Calculated properties

orthorhombic HfO₂ [Pca2₁, orthorhombic], zirconium atom occupying a hafnium lattice site neighboring a carbon atom occupying an oxygen lattice site, charge +1, spin 1/2, on the O site with 4 Hf at a mean 2.18 Å, about C1 symmetry, nucleus: Hf with 6 O at 2.05 to 2.24 Å and 1 C at 2.36 Å, 2.36 Å from the atom with the most spin by PBEsol on HSE06 geometries (remark: the electron may be partly the host's own; the isotropic part lacks core polarization) → A_iso(¹⁷⁷Hf) 73.1 MHz, ¹⁷⁷Hf dipolar HFC A_dip (A∥ = A_iso + 2A_dip) 7.72 MHz